Mg on Hf's site next to Sc on Hf's site in monoclinic HfO2 in P21/c (charge 0, spin 1/2, about C1 symmetry, nucleus: Hf with 7 O at 2.05 to 2.31 Å, 3.12 Å from the atom with the most spin) was studied in r2SCAN on HSE06 geometries (remark: the isotropic part lacks core polarization), where its Hf-177 isotropic HFCC equals -8.56 MHz and its ¹⁷⁷Hf anisotropic hyperfine parameter b (A∥ = a + 2b) equals 0.21 MHz.